First-principles data

## KHSe [P21/m, #11], lattice parameters set to RbHSe values
DFT (PBEsol) results
mean bond length between the K site and its 10 nearest neighbours: 3.418 Å